DFT results

[La(C₆H₅O₇)(OH)(H₂O)₅]- (solvent: water), square antiprismatic, singlet, ligand bound by 2 carboxyl O, protonated at alcohol O; ligand, in any protonation state: citrate / B3LYP-D4/C-PCM with 12 explicit outer waters / mean coordination bond length ⟨La–O(carboxyl)⟩: 2.548 Å / mean La–O(hydroxo) distance: 2.537 Å / average La–O distance to the coordinated water molecules: 2.667 Å / number of hydrogen bonds accepted from the solute by outer-shell water molecules: 7 / number of solute–outer water hydrogen bonds with the solute as acceptor: 10